Relaxed structures from a DFT study of these cases:
- Rh in place of one Si atom in the top plane of the Ni/Si-terminated NiSi(010) surface; axes b < a < c
- Rh in place of one Si atom 1.6 Å below the Ni/Si-terminated NiSi(010) surface; axes b < a < c
- Rh in place of one Si atom 3.3 Å below the Ni/Si-terminated NiSi(010) surface; axes b < a < c
- Rh in place of one Si atom 5.0 Å below the Ni/Si-terminated NiSi(010) surface; axes b < a < c

They can include metastable forms, forms that only their symmetry keeps from distorting, and reference structures, such as a clean host or a free molecule. Many lattices were held, and may come from another functional. Learned potentials proposed many of the starting structures, and made any amorphous part.

A slab (28 Ni, 1 Rh and 27 Si atoms), relaxed in rev-vdW-DF2 with the first 16 atoms held:
56
Lattice="7.6088 0 0 -0.6272 7.5829 0 0 0 23.6" pbc="T T F"
Ni 6.301 1.15 5.5
Ni 0.941 2.583 5.5
Si 3.208 2.787 5.5
Si 6.317 3.427 5.5
Ni 2.183 4.942 5.5
Ni 4.431 6.374 5.5
Si 6.699 6.578 5.5
Si 2.199 7.218 5.5
Si 4.782 0.365 7.181
Si 0.283 1.005 7.181
Ni 2.55 1.209 7.181
Ni 4.799 2.641 7.181
Si 0.664 4.156 7.181
Si 3.774 4.796 7.181
Ni 6.041 5 7.181
Ni 0.681 6.433 7.181
Si 3.198 2.791 8.836
Si 6.323 3.406 8.826
Si 6.691 6.583 8.838
Si 2.202 7.204 8.841
Ni 6.293 1.139 8.861
Ni 0.93 2.57 8.866
Ni 2.169 4.929 8.886
Ni 4.425 6.363 8.861
Si 4.784 0.375 10.52
Si 0.273 1 10.537
Ni 2.553 1.218 10.506
Ni 4.803 2.648 10.523
Si 0.635 4.131 10.54
Si 3.794 4.773 10.515
Ni 6.046 4.987 10.501
Ni 0.672 6.432 10.534
Ni 2.199 4.915 12.116
Si 2.26 7.235 12.149
Ni 6.289 1.135 12.231
Ni 0.908 2.547 12.199
Si 3.19 2.789 12.211
Si 6.29 3.421 12.23
Ni 4.412 6.379 12.179
Si 6.646 6.592 12.154
Ni 0.768 6.366 13.588
Ni 2.53 1.179 13.847
Si 0.613 4.143 13.817
Si 4.748 0.398 13.917
Ni 4.766 2.694 13.893
Si 3.747 4.867 13.902
Ni 6.028 5.052 13.851
Si 0.231 0.76 14.01
Ni 0.86 2.496 15.336
Si 3.087 2.893 15.426
Ni 2.035 4.913 15.387
Ni 6.204 1.214 15.452
Ni 4.243 6.454 15.482
Si 1.873 7.15 15.539
Si 6.429 3.569 15.56
Rh -0.538 6.647 15.718

A slab (28 Ni, 1 Rh and 27 Si atoms), relaxed in rev-vdW-DF2 with the first 16 atoms held:
56
Lattice="7.6088 0 0 -0.6272 7.5829 0 0 0 23.6" pbc="T T F"
Ni 6.301 1.15 5.5
Ni 0.941 2.583 5.5
Si 3.208 2.787 5.5
Si 6.317 3.427 5.5
Ni 2.183 4.942 5.5
Ni 4.431 6.374 5.5
Si 6.699 6.578 5.5
Si 2.199 7.218 5.5
Si 4.782 0.365 7.181
Si 0.283 1.005 7.181
Ni 2.55 1.209 7.181
Ni 4.799 2.641 7.181
Si 0.664 4.156 7.181
Si 3.774 4.796 7.181
Ni 6.041 5 7.181
Ni 0.681 6.433 7.181
Si 3.188 2.767 8.834
Si 6.322 3.409 8.831
Si 2.189 7.217 8.85
Ni 6.296 1.141 8.868
Ni 0.928 2.568 8.869
Ni 2.163 4.931 8.855
Ni 4.426 6.369 8.891
Si 6.706 6.584 8.855
Si 4.745 0.394 10.511
Si 0.29 1.009 10.545
Ni 4.783 2.64 10.524
Si 0.638 4.166 10.517
Si 3.758 4.711 10.467
Ni 6.06 4.973 10.495
Ni 2.553 1.221 10.557
Ni 0.703 6.468 10.551
Ni 4.418 6.274 11.943
Ni 2.151 4.957 12.124
Ni 6.29 1.141 12.168
Ni 0.926 2.613 12.208
Si 6.289 3.394 12.201
Si 6.686 6.653 12.178
Si 3.21 2.75 12.286
Si 2.304 7.269 12.335
Si 3.724 4.907 13.748
Ni 6 5.093 13.674
Si 0.59 4.263 13.822
Si 0.24 1.058 13.915
Ni 4.822 2.573 13.917
Ni 0.609 6.526 13.937
Ni 2.548 1.241 14.014
Rh 4.402 7.36 14.201
Si 2.46 7.088 15.348
Ni 0.906 2.695 15.373
Ni 2.085 4.935 15.385
Ni 6.373 1.333 15.548
Si 3.205 2.988 15.518
Si 6.318 6.637 15.488
Si 6.403 3.573 15.588
Ni 4.656 4.955 15.797

A slab (28 Ni, 1 Rh and 27 Si atoms), relaxed in rev-vdW-DF2 with the first 16 atoms held:
56
Lattice="7.6088 0 0 -0.6272 7.5829 0 0 0 23.6" pbc="T T F"
Ni 6.301 1.15 5.5
Ni 0.941 2.583 5.5
Si 3.208 2.787 5.5
Si 6.317 3.427 5.5
Ni 2.183 4.942 5.5
Ni 4.431 6.374 5.5
Si 6.699 6.578 5.5
Si 2.199 7.218 5.5
Si 4.782 0.365 7.181
Si 0.283 1.005 7.181
Ni 2.55 1.209 7.181
Ni 4.799 2.641 7.181
Si 0.664 4.156 7.181
Si 3.774 4.796 7.181
Ni 6.041 5 7.181
Ni 0.681 6.433 7.181
Ni 6.296 1.126 8.833
Si 3.177 2.805 8.823
Si 6.373 3.427 8.792
Si 6.659 6.588 8.82
Si 2.193 7.203 8.844
Ni 0.931 2.585 8.863
Ni 2.17 4.933 8.897
Ni 4.39 6.343 8.904
Ni 4.89 2.659 10.312
Si 4.692 0.392 10.524
Si 0.265 1.017 10.517
Ni 2.527 1.22 10.478
Ni 6.036 5.009 10.491
Ni 0.632 6.447 10.502
Si 0.667 4.145 10.58
Si 3.759 4.663 10.645
Ni 6.192 1.178 12.122
Si 6.622 6.637 12.142
Ni 0.963 2.522 12.177
Si 6.151 3.426 12.173
Ni 2.148 5.005 12.201
Ni 4.343 6.449 12.246
Si 2.105 7.317 12.232
Rh 3.669 2.558 12.547
Si 0.541 4.143 13.688
Si 3.872 4.619 13.701
Ni 6.076 5.098 13.761
Si 4.669 0.675 13.929
Si 0.066 0.98 13.899
Ni 0.544 6.428 13.852
Ni 2.292 1.031 14.053
Ni 5.468 2.814 14.452
Ni 4.321 6.347 15.118
Si 3.235 2.733 15.189
Ni 2.14 4.775 15.181
Ni 0.829 2.609 15.314
Si 2.211 6.992 15.426
Ni 6.302 0.886 15.627
Si 6.591 6.426 15.654
Si 6.785 4.017 15.9

A slab (28 Ni, 1 Rh and 27 Si atoms), relaxed in rev-vdW-DF2 with the first 16 atoms held:
56
Lattice="7.6088 0 0 -0.6272 7.5829 0 0 0 23.6" pbc="T T F"
Ni 6.301 1.15 5.5
Ni 0.941 2.583 5.5
Si 3.208 2.787 5.5
Si 6.317 3.427 5.5
Ni 2.183 4.942 5.5
Ni 4.431 6.374 5.5
Si 6.699 6.578 5.5
Si 2.199 7.218 5.5
Si 4.782 0.365 7.181
Si 0.283 1.005 7.181
Ni 2.55 1.209 7.181
Ni 4.799 2.641 7.181
Si 0.664 4.156 7.181
Si 3.774 4.796 7.181
Ni 6.041 5 7.181
Ni 0.681 6.433 7.181
Ni 0.945 2.468 8.71
Si 3.174 2.841 8.836
Ni 2.173 4.982 8.797
Ni 6.272 1.164 8.87
Ni 4.403 6.405 8.89
Si 6.683 6.582 8.877
Si 2.18 7.248 8.857
Si 6.429 3.464 8.95
Si 4.751 0.426 10.535
Si 0.256 1.105 10.55
Ni 2.517 1.287 10.528
Ni 5.923 5.046 10.532
Ni 0.683 6.477 10.524
Ni 4.743 2.694 10.561
Si 3.634 4.815 10.552
Rh 0.676 3.884 10.69
Si 6.412 3.402 12.124
Ni 6.266 1.108 12.236
Si 3.099 2.849 12.247
Ni 4.413 6.425 12.171
Si 6.699 6.581 12.171
Si 2.165 7.316 12.241
Ni 2.234 5.074 12.334
Ni 0.937 2.26 12.514
Ni 4.805 2.65 13.812
Si 0.669 4.167 13.795
Ni 6.068 4.989 13.829
Si 4.792 0.35 13.929
Si 3.841 4.833 13.894
Ni 0.646 6.424 13.919
Ni 2.577 1.129 14.033
Si 0.221 0.855 14.058
Ni 0.922 2.576 15.341
Si 6.395 3.373 15.443
Ni 2.164 4.887 15.386
Ni 6.216 1.093 15.538
Si 3.189 2.86 15.453
Ni 4.427 6.32 15.503
Si 6.666 6.545 15.632
Si 2.304 7.116 15.576
